| Compound | Case | Method | Remark | Ga 1s binding energy shift without final-state effects, relative to the Ga average in the defect-free film [eV] | Initial-state chemical shift of the Ga 1s XPS binding energy from the same atom's defect-free value [eV] |
|---|---|---|---|---|---|
| reduced-density amorphous InGaZnO4 (ρ = 4.75 g cm⁻³) | Ga atom (bonded to 4 O; 3.82 Å from the defect) at interstitial H (charge -1; as H on metal; nearest metals In at 1.7 Å, In at 3.0 Å, Ga at 3.2 Å, In at 3.3 Å and Zn at 3.6 Å) | r2SCAN | not checked against measurements; a learned potential made the glass; usually not the lowest form at this charge; without the cell's charged background, about 0.2 eV higher per unit of positive charge; with the core hole its sign may differ | 0.10 | -0.10 |